Cu2TiSe3 in C2/m by DFT (r2SCAN) => elastic constant (C11) 116 GPa, elastic constant (C12) 37.9 GPa, elastic constant (C13) 28.7 GPa, elastic constant (C22) 115 GPa, elastic constant (C23) 40.2 GPa, elastic constant (C33) 86.5 GPa